First-principles data

A beryllium–carbon defect pair (Be_{B}–C_{N}) in hexagonal boron nitride was studied in HSE06 hybrid DFT, where its binding energy Eb ((Be_{B}-C_{N})^{+} from Be_{B}^{0} + C_{N}^{+}, positive if bound) equals 0.60 eV, its binding energy Eb ((Be_{B}-C_{N})^{0} from Be_{B}^{0} + C_{N}^{0}, positive if bound) equals 0.40 eV, its binding energy Eb ((Be_{B}-C_{N})^{-} from Be_{B}^{-} + C_{N}^{0}, positive if bound) equals -0.78 eV and its binding energy Eb ((Be_{B}-C_{N})^{2-} from Be_{B}^{-} + C_{N}^{-}, positive if bound) equals -1.84 eV.

A sulfur–sulfur defect pair (S_{P}–S_{P}) in zinc blende gallium monophosphide was studied in r2SCAN meta-GGA, where its binding energy Eb ((S_{P}-S_{P})^{2+} from S_{P}^{+} + S_{P}^{+}, positive if bound) equals -0.33 eV.

A germanium–tin defect pair (Ge_{Si}–Sn_{Si}) in α-quartz silicon(IV) oxide (space group No. 154) was studied in HSE06 hybrid DFT (remark: the host may rearrange around Ge_Si–Sn_Si(-2); a lower state of Ge_Si–Sn_Si(-2) may be missing), where its binding energy Eb (EF at the CBM, positive if bound) equals 0.86 eV.

Within HSE06 hybrid DFT, a phosphorus–hydrogen defect pair (P_{Se}–H_{i}) in 2H-tungsten(IV) selenide is found to have a binding energy Eb (EF at the VBM, positive if bound) of 1.32 eV, a binding energy Eb (EF at midgap, positive if bound) of 1.46 eV, a binding energy Eb (EF at the CBM, positive if bound) of 1.19 eV and a binding energy Eb (neutral pair from neutral constituents, positive if bound) of 2.50 eV.